Calculated properties

monoclinic HfO2 in P21/c, C on O's site next to C on O's site, charge +2, on the O site with 3 Hf at 2.04 to 2.14 Å
functional: r2SCAN meta-GGA
remark: such values missed their lab check, which had only other elements; the frozen core may make Hf's shifts 10 to 20% too large
initial-state Hf 4f BE shift vs. pristine bulk (one atom, 2.3 Å from defect center): 0.62 eV
initial-state Hf 4f BE shift vs. pristine bulk (one atom, 2.8 Å from defect center): 0.47 eV
initial-state Hf 4f BE shift vs. pristine bulk (one atom, 2.9 Å from defect center): 0.74 eV
initial-state Hf 4f BE shift vs. pristine bulk (one atom, 3.0 Å from defect center): 0.50 eV
initial-state Hf 4f BE shift vs. pristine bulk (one atom, 3.3 Å from defect center): 0.66 eV